Computed values

β-Si3N4 [P6_3/m], substitutional Nb impurity at the Si site, spin-polarized, total moment 1 μB at charge state -2 and 0 μB at charge state -3
functional: HSE06 hybrid DFT
remark: one charge is never the lowest (negative U); one vibration describes it poorly; such values missed their lab check
Huang Rhys factor (charge -2, from the geometry of charge -3): 37
effective phonon energy (charge -2, along the -2/-3 configuration coordinate): 50 meV
Huang Rhys factor (charge -3, from the geometry of charge -2): 20
effective phonon energy (charge -3, along the -2/-3 configuration coordinate): 41 meV
emission width at 0 K (hole capture at charge -3): 0.45 eV